Compound	Space group	System	Method	Remark	Result
cubic RuTi	Pm-3m	silver diffusion by exchange with a vacancy, on Ru's site, paired with a vacancy of Ru	RPBE on r2SCAN geometries	not checked against measurements	binding energy of the solute–vacancy pair (positive values mean binding) 0.07 eV
2H-tungsten diselenide	-	tantalum-nitrogen pair (Ta_W–N_Se), 2H polytype, at the measured lattice, charge 0, Cs symmetry	RPBE	-	average N–W bond length over 2 bonds to the defect N 2.004 Å
interstitial H in amorphous In-Hf-Zn oxide (In:Hf:Zn = 3:1:2)	-	145-atom sample no. 4	HISS	a learned potential made the glass; the activation energy is too high, to judge by measurements on In-Ga-Zn oxides	long-range migration barrier from the lowest-energy site, charge state +1 1.26 eV
reaction 22/5 Ti5Si3(s) + Si2H6(g) → 19/5 Ti5Si4(s) + 3 TiH2(s)	-	-	rev-vdW-DF2	not checked against measurements	ΔE_elec of reaction -5.29 eV; reaction free energy at 200 °C with each gas at 1 bar -3.89 eV; reaction free energy at 300 °C with each gas at 1 bar -3.62 eV; reaction free energy at 400 °C with each gas at 1 bar -3.34 eV
cubic OsAl	Pm-3m	free-standing 0.57 nm diameter [111] nanowire, 10 atoms per repeat, as Al5Os5	r2SCAN	this method missed its lab check on elements' work functions; partly reconstructed from the ideal cut; magnetic here, unlike the bulk, perhaps spuriously	Φ 4.58 eV
alpha-alumina	-	zinc-carbon pair (Zn_Al–C_O), charge -1, spin 1, about C1 symmetry, nucleus: Zn with 4 O at 1.95 to 2.16 Å and 1 C at 2.14 Å, part of the defect, 2.14 Å from the atom with the most spin	DD-PBE0 on HSE06 geometries	-	⁶⁷Zn electric quadrupole coupling e²qQ/h 13.8 MHz; ∫(ρ↑ − ρ↓) dV over the atom's Voronoi cell 0.083 electrons
clean h-La2O3(0001) surface	-	ordered monolayer of the carboxylic acid C11H5F17O2 (R-COOH → RCOO* + H*, R = 1H,1H,2H,2H-perfluorodecyl, H* on a surface anion)	BEEF-vdW on rev-vdW-DF2 geometries	this kind of calculation missed its lab check; at one density or more, includes a rearrangement of the surface	SAM packing density with the lowest energy per adsorbate (2.49 vs 2.99 vs 3.74) 3.74 molecules/nm²
bare p(2×2)-reconstructed Si0.5Ge0.5(100) surface with buckled dimers	-	one impact of a neutral 50 eV Ar atom, incident at 75° from the normal, on a line that passes 1.37 Å from Ge 1.4 Å below the top and 1.78 Å from Si 0.9 Å below the top, slab at 0 K	r2SCAN molecular dynamics	the error in the total energy is over a tenth of the energy lost; one trajectory, not a mean	final kinetic energy Ek of the atoms left behind after a 264 fs simulation 1.22 eV; ΔE_pot(t_end = 264 fs) 1.35 eV; energy transferred to the surrounding solid, modelled by damping, over the full 264 fs trajectory 0.71 eV
the reaction SiH3N(CH3)2* → SiH2N(CH3)2* + H* on Si-terminated Mo3Si(110) precovered with 5.9 I per nm²	-	1.35 nm² cell	harmonic transition-state theory on rev-vdW-DF2	this method missed its lab check on clean surfaces' barriers; the layer rearranges into a higher form than its reference, and a lower one may exist; getting through the layer probably has a higher barrier; may be too fast, as any rise to the separated fragments isn't counted	log10 of the forward rate constant in s⁻¹ at 200 °C -0.7; log10 of the forward rate constant in s⁻¹ at 300 °C 1.0; log10 of the forward rate constant in s⁻¹ at 400 °C 2.1; decadic logarithm of the reactive sticking coefficient at 300 °C in the absence of blocking by the layer -12.2
wurtzite ZnO with 50% Ca on the cation sublattice	-	stress-free, one quasi-random Zn24Ca24O48 cell	PBEsol	not checked against measurements	longitudinal wave velocity along the c axis at constant electric displacement 5.69 km s⁻¹
amorphous oxide with a metal composition of In:Ga:Zn = 1:1:4	-	Zn atom (bonded to 4 O; 2.87 Å from the defect) at interstitial H (charge -1; as a hydroxyl; nearest metals Zn at 2.3 Å, Zn at 2.5 Å, Zn at 2.5 Å, Zn at 2.6 Å and Zn at 2.9 Å)	r2SCAN	such values missed their lab check; a learned potential made the glass; metals trap two of the electrons, and in HSE06 such forms are almost never as stable as charge +1; includes a lasting rearrangement of the glass	⁶⁷Zn NMR quadrupolar coupling parameter C_Q 18.2 MHz; ηQ 0.33
Ca at the coincidence interface of Cu(111) with N-terminated TiN(111)	-	substituting on the most open Cu site, one solute atom per 0.66 nm², matched at 4:3 surface cells, rotated by 30°, TiN strained by -2.4% and -2.4%	r2SCAN	not checked against measurements; an idealized interface, with no sites tried inside the TiN; may depend strongly on the coverage; the two sides sheared, so it depends on the coverage	energy of the segregated solute minus that of the solute on a substitutional site in bulk Cu 0.08 eV
a single Sb adatom at a close-packed step of Nb(110)	-	-	transition-state theory on PBEsol	the same calculation in r2SCAN+rVV10 missed its lab check on barriers	hop frequency per pathway along the bottom of the step at 25 °C 340 s⁻¹; hop frequency per pathway along the bottom of the step at 100 °C 32000 s⁻¹; hop frequency per pathway along the bottom of the step at 250 °C 5.6e+06 s⁻¹; hop frequency per pathway along the bottom of the step at 400 °C 9.9e+07 s⁻¹
(101) face of alpha-cristobalite SiO2 carrying 4.9 hydroxyls per square nanometre as single silanols	-	C atom (bonded to H, 2 C and Mg; one of 8 alike) of intact adsorbed Mg(EtCp)2, coverage 0.61 per nm²	PBEsol ΔSCF on r2SCAN+rVV10 geometries	not checked against measurements	core-level C 1s binding-energy shift (relative to C bonded to H, 2 C and Mg in gaseous Mg(EtCp)2, a mean over 8 such atoms) -0.99 eV
interstitial Fe inside the layer in free-standing monolayer InSe	-	-	r2SCAN+rVV10	the same atoms are lower as another defect; its charges may be different centres; such values missed their lab check	(0/+) charge transition level above the VBM 1.05 eV; (0/+) charge transition level below the CBM 1.02 eV; defect level ε(+1/0) with respect to the vacuum level -5.22 eV
P	Cmce	black-phosphorus-type structure, axes a < c < b, in tension along [100], other stresses relaxed	r2SCAN+rVV10	-	stored elastic energy at 1% elongation 1.1 meV/atom; stored elastic energy at 2.5% elongation 6.4 meV/atom; stored elastic energy at 5% elongation 23.1 meV/atom; stored elastic energy at 7.5% elongation 46.9 meV/atom; stored elastic energy at 10% elongation 75.2 meV/atom; stored elastic energy at 12.5% elongation 107.2 meV/atom
monoclinic HfO2(001) hydroxylated to 7.6 bridged OH groups/nm²	-	Hf atom (in C3H8HfN; bonded to N, and to 4 O of the surface) of the adsorbed product of the step O-H* + (O)2Hf(NEtMe)2* → (O)3Hf(NEtMe)* + HNEtMe (earlier: Hf(NEtMe)4 binds at O-H and loses NEtMe as HNEtMe, then the grafted group loses NEtMe as HNEtMe to another O-H), coverage 0.95 per nm²	PBEsol ΔSCF on r2SCAN+rVV10 geometries	not checked against measurements; the product may have lower forms; less sure for a transition metal in a compound	chemical shift of the Hf 4f7/2 binding energy relative to hafnium bonded to 4 nitrogen atoms in gaseous tetrakis(ethylmethylamido)hafnium 0.77 eV
H-terminated Si(111) (one H per surface Si) after addition of 3.5 HCl per nm²	-	recoil ejection of SiH3 from the surface, kick along the outward normal to the group SiH3 as a whole, which has 1 Si-Si bond to the surface and whose Si lies 0.89 Å below the highest atom, 1.15 nm² cell at 0 K	RPBE on r2SCAN geometries	the same calculation in r2SCAN missed its lab check on differences between elements' cohesive energies	rigid separation energy of neutral SiH3 from the surface (no atoms relaxed) 2.70 eV
monoclinic ZrO2	P21/c	Os on Zr's site, charge 0, spin 1, about C1 symmetry	PBEsol on HSE06 geometries	-	total spin population on the O atoms 0.54 electrons; total spin population on the Os atoms 1.39 electrons; total spin population on the Zr atoms 0.07 electrons
pre-reaction complex of the gas-phase protolysis MoO(NH2)Cl3 + NH3 → MoO(NH2)2Cl2 + HCl	-	singlet	ωB97M-V//ωB97X-D3(BJ)	not checked against measurements	ΔH_298 with respect to the isolated reactants -90.0 kJ/mol
amorphous InGaZnO4	-	one Ar atom, at one cell's bottleneck, in a ring of 1 Ga, 2 In, 2 Zn and 5 O atoms, centred 1.79 Å from the nearest atom of the undisturbed glass, closest contact Ar to In 2.54 Å	rev-vdW-DF2 on r2SCAN+rVV10 geometries	not checked against measurements; a learned potential made the glass; bonds of the glass change; one of the path's saddles is unconfirmed, so the barrier may be too low; a lower path may be missing	activation energy for permeation, from the gas phase to the top of the easiest path through the glass 4.26 eV; percolation barrier for diffusion through the glass, measured from the deepest site 2.75 eV
cubic zinc telluride	F-43m	tin dopant on a zinc site, net spin 1 μB at charge +1 and 0 μB at charge 0	r2SCAN	such values missed their lab check	Franck–Condon shift dFC in charge state +1, from the geometry of charge state 0 0.23 eV; S (q = +1, from the q = 0 geometry) 17; energy of the effective phonon mode at charge +1, 1D configuration coordinate for the +1/0 transition 13 meV; Franck–Condon shift dFC in charge state 0, from the geometry of charge state +1 0.25 eV; S (q = 0, from the q = +1 geometry) 18; energy of the effective phonon mode at charge 0, 1D configuration coordinate for the +1/0 transition 13 meV
cubic ScAl	Pm-3m	magnesium diffusion by exchange with a vacancy, on Al's site, paired with a vacancy of Al	r2SCAN	this method missed its lab check; the whole cell distorts, so it may depend on the cell's size; an upper bound	diffusion activation energy at constant vacancy concentration 2.91 eV
wurtzite AlN co-doped with Zn (16.7% of cation sites) and Hf (16.7% of cation sites)	-	(0001) film at +1% biaxial strain, one quasi-random Al32Zn8Hf8N48 cell, uniform polarization reversal through the layered hexagonal structure	HSE06 on r2SCAN+rVV10 geometries	not checked against measurements	ferroelectric switching barrier 261.7 meV per formula unit
gaseous TeI4	-	name: tellurium tetraiodide	binary-encounter-Bethe (BEB) theory on G0W0 levels//ωB97X-D3(BJ)	not checked against measurements	electron-impact ionization rate constant (Maxwellian EEDF, Te = 2 eV) 2.1e-15 m³/s; electron-impact ionization rate constant (Maxwellian EEDF, Te = 3 eV) 1.3e-14 m³/s; electron-impact ionization rate constant (Maxwellian EEDF, Te = 5 eV) 6.8e-14 m³/s; electron-impact ionization rate constant (Maxwellian EEDF, Te = 10 eV) 2.7e-13 m³/s
oxygen vacancy (V_O) in the vicinity of the Al2O3/Ge(001) interface	-	0.4 Å into the amorphous Al2O3 from interface 1, the upper (001) face of Ge against Al2O3, at a site bonded to 1 Al + 2 Ge	HSE06	one site in one model; one charge is only metastable; includes a wider rearrangement of the stack; the carrier is trapped on other atoms nearby; its rebonding leaves an atom further out short of a bond; not converged with the cell's size; this method missed its lab check	ε(0/-1) − E_VBM, Ge 1.17 eV; EC − Et (0/-1, Ge) -0.51 eV; Et − Ev (0/-1), a-Al2O3 3.45 eV; conduction band minimum of amorphous Al2O3 minus the (0/-1) charge transition level 1.99 eV; ε(0/-2) − E_VBM, Ge 0.88 eV; EC − Et (0/-2, Ge) -0.22 eV
Si46N32C26H28 model of a-SiCN:H at 21 at% H	-	reaction Si-H + HCl → Si-Cl + H2 of one molecule with one Si-H bond, at one 1.5 Å bond picked as typical, with the attacked Si bonded to H at 1.50, C at 1.82, C at 1.84 and C at 1.88 Å, and the leaving H to 1 Si	r2SCAN+rVV10	this method missed its lab check on reaction energies; the glass is a bond-switching model; this glass's gap and easiest reactions may be those of defects	ΔrG at 25 °C and gas partial pressures of 1 bar each, with the by-product released as a gas -0.69 eV; ΔrG at 400 °C and gas partial pressures of 1 bar each, with the by-product released as a gas -0.60 eV; ΔrG at 900 °C and gas partial pressures of 1 bar each, with the by-product released as a gas -0.50 eV
GaN (10-10) slab with every top Ga bonded to one OH and every top N to one H, after swapping 6.1 OH/nm² for Cl	-	reaction OH(surface) + HCl(g) → Cl(surface) + H2O(g), 0.99 nm² cell	RPBE//r2SCAN+rVV10	not checked against measurements	mean differential reaction energy over the range from zero to this coverage -0.33 eV; mean energy of reaction for raising the coverage from 4.1 per nm² to this value -0.20 eV
β-Ga2O3	C2/m	Cl on O's site next to Li on Ga's site, charge +1, spin 1, on the Ga site with 4 O at a mean 1.84 Å and the O site with 3 Ga at a mean 1.91 Å, about Cs symmetry, nucleus: Ga with 4 O at 1.83 to 1.86 Å, 3.19 Å from the atom with the most spin, mean of 2 alike	HSE06	the isotropic part lacks core polarization	isotropic hf interaction constant a of ⁶⁹Ga -10.6 MHz; ⁶⁹Ga anisotropic hyperfine parameter b (A∥ = a + 2b) 0.31 MHz
V_O near an interface of HfO2/SiO2/Si(110)	-	2.0 Å into the amorphous SiO2 from interface 3, the second interface of SiO2 with HfO2, total charge +1, reaction: H in the O vacancy → the vacancy + H on a nearby anion	HISS	one path at one site in one model; not checked against measurements	barrier for the forward reaction 2.90 eV
ZnSe (F-43m) with Cu on 6.25% of the Zn sites (1.4×10²¹ cm⁻³)	-	periodic array of neutral dopants, at the undoped r2SCAN lattice, no spin-orbit coupling	HSE06 on r2SCAN geometries	not checked against measurements; the mass is rough, as the band is strongly mixed	band velocity at EF normalised to the undoped value after correction for band folding by the dopant array 0.96
bixbyite indium oxide	-	silver dopant on an indium site, on the In site with 6 O neighbours at a mean 2.18 Å, net spin 0 μB at charge +2 and 1 μB at charge +1	HSE06	a lower electronic state was found; the host also self-traps holes; such barriers missed their lab check, and real ones can be far lower	classical barrier for hole capture at charge state +1 (configuration-coordinate diagram) 0.05 eV; Marcus barrier for hole capture in charge state +1 0.05 eV